Calculated properties

[r²SCAN] CrZrCN [R3m], neutral N vacancy, 28-atom cell, from the pure elements (remark: not the ground state): formation energy = 2.53 eV
[HSE] SrNi4Ga2(101) surface [I4/mcm, #140], 7.9 Å slab (remark: doubtful: it includes the strain energy of another functional's geometry): surface energy σ = 1.22 J m-2
[r2SCAN+rVV10] Li2CoGeS4 [Pc], P substituting for S (site 1 of 4), 1 in 16 (remark: doubtful: it includes the strain energy of another functional's geometry): ΔE_sub = 2.49 eV
[LDA] MnFeRh4Al2 [P4/mmm, #123], substitutional silver impurity at the rhodium site, site fraction 1/16 (remark: doubtful: it includes the strain energy of another functional's geometry): ΔE_sub = 1.60 eV
[AM05] SrAu2ZnGa [I-4m2, #119], substitutional indium impurity at the gallium site, site fraction 1/5 (remark: doubtful: it includes the strain energy of another functional's geometry): ΔE_sub = 0.23 eV
[r²SCAN] Y2AgZn4Al3 [P-4m2], neutral Al vacancy (4-fold site), 30-atom cell: average displacement of first-nearest-neighbor atoms away from the defect site = -0.660 Å, largest displacement magnitude among host-lattice atoms = 2.421 Å
[HSE] Be2C (beryllium carbide) [Fm-3m, #225]: bulk elastic modulus = 213 GPa
[MACE-MPA-0 (machine-learned potential)] Sr2Zn3Al5 [P-4m2, #115], neutral aluminum on the zinc site (4-fold site), supercell size: 30 atoms, reference: pure elements: formation energy = -0.18 eV
[r2SCAN+SOC] Fr3Cu3Sb2 [R-3m]: conduction-band effective mass = 0.36 m_e
[r2SCAN+rVV10] KMnCl3 (potassium manganese chloride) [P-1, #2], neutral chlorine monovacancy (site 3 of 3), supercell size: 30 atoms, reference: pure elements (remark: doubtful: it includes the strain energy of another functional's geometry): formation energy = 4.45 eV
[r²SCAN] V3W3Ge2(10-10) surface [R32, #155], 9.8 Å slab: surface energy σ = 2.77 J m-2
[GGA-PBEsol] V2TiMoO8 [Cmm2, #35], substitutional nitrogen impurity at the oxygen site (site 3 of 4), site fraction 1/16 (remark: doubtful: the cell isn't fully relaxed): ΔE_sub = 3.10 eV
[GGA-PBEsol] FeCoPt(110) surface [I4mm, #107], 3.8 Å slab: vacuum work function = 5.06 eV
[TASK] Nb8Fe(010) surface [Fmmm, #69], 9.7 Å slab: electronic DOS in a window of about ±0.2 eV centered on the Fermi energy = 0.843 states/eV per atom
[GGA-PBEsol] SrMg2Ir4Si4 [I-42m, #121], substitutional nickel impurity at the silicon site, site fraction 1/12: electronic DOS in a window of about ±0.4 eV centered on the Fermi energy = 0.412 states/eV per atom
[HSE] Rb2NaRhF6 [Fm-3m], (110) surface, 9.0 Å film: calculated E_g = 3.95 eV
[GGA-PBEsol] AgAlTe2 [I-42d], Ru substituting for Al, 1 in 10: total magnetic moment per cell = 1 μ_B, maximum local spin moment = 0.554 μ_B
[GGA-PBEsol] TaVSi [P-62m, #189]: longitudinal sound speed in the polycrystalline material = 5.883 km/s, isotropic aggregate V_S = 3.175 km/s, Debye temperature from elastic constants = 434.6 K
[r2SCAN+SOC] Ti3NSe [Cmcm, #63], substitutional sulfur impurity at the selenium site, site fraction 1/6: electronic DOS in a window of about ±0.4 eV centered on the Fermi energy = 0.586 states/eV per atom
[r2SCAN+rVV10] Mo5RuAl2 [P-4m2, #115], neutral carbon interstitial defect, periodic cell with 32 atoms: electronic DOS in a window of about ±0.4 eV centered on the Fermi energy = 0.553 states/eV per atom
[N12-SX] BeNa2SnSe4 [I-42m, #121]: calculated E_g = 1.35 eV
[GGA-PBEsol] YHfCo4 [F-43m], neutral Hf-on-Y antisite, 24-atom cell (remark: doubtful: two programs disagree under PBEsol): total magnetic moment per cell = 8.692 μ_B
[r²SCAN] Y2Cu3Zn4Al [P-4m2, #115]: a-axis lattice constant = 4.006 Å, lattice parameter c = 10.59 Å
[r2SCAN+D3(BJ)] Sc3Pd2Ge4 [C2/m, #12], substitutional arsenic impurity at the germanium site (9-fold site), site fraction 1/12: electronic DOS in a window of about ±0.4 eV centered on the Fermi energy = 0.326 states/eV per atom